Simulation summary

We ran r2SCAN+U on perovskite CdVO3 in Pnma and found that its magnetic moment per atom is 0.00 μ_B/atom.

When NiFeO(AsO4) in Pnma, #62 is calculated with r2SCAN+U, the magnetic moment per atom is 0.00 μ_B/atom.